First-principles data

MnRh5Cu2 (space group I4/mmm, #139) by GGA-PBEsol → volume 12.8 Å³/atom
Ca2MnI6 (space group P-31m, #162), pressurized to 2 GPa by r²SCAN+rVV10 → volume 34.8 Å³/atom
TaCoSi (space group P42/mmc, #131) by GGA-PBEsol → volume 14.9 Å³/atom
AuNiSn4 (space group I-4m2) by GGA-PBEsol → volume 22.0 Å³/atom
LiNbIrIn (space group F-43m, #216) by PET-OMAD-S (machine-learned potential) → volume 15.6 Å³/atom
Ga5AlAs4Sb2 (space group P3m1, #156), -1.2% equibiaxial strain in (0001) by N12 → volume 24.0 Å³/atom
HfFe5B2 (space group Immm, #71) by GGA-PBEsol → volume 10.7 Å³/atom
LaCe2In2 (space group Imm2, #44), +1.6% uniaxial deformation along [100] by PET-OMat-S (machine-learned potential) → volume 30.6 Å³/atom
GdZnAsO (space group P4/nmm, #129) by r²SCAN → volume 17.6 Å³/atom
TiP-type HfAs, +1% equibiaxial strain in (0001) by PET-OMat-S (machine-learned potential) → volume 20.2 Å³/atom
Zr3Pd4In2 (space group P-3m1, #164), pressurized to 3 GPa by HSE → volume 17.9 Å³/atom
Cr2FeNi3 (space group P4/mmm, #123) by GGA-PBEsol → volume 10.7 Å³/atom
In3AlSb4 (space group C2/c) by PET-MAD-S 1.6 (machine-learned potential) → volume 26.9 Å³/atom
Sr2Ge3S8 (space group C2/m, #12) by r²SCAN → volume 23.2 Å³/atom
Pb2MoWO8 (space group I-4, #82) by r²SCAN → volume 15.0 Å³/atom
Rb2TaNbO6 (space group Imm2, #44) by HSE → volume 13.5 Å³/atom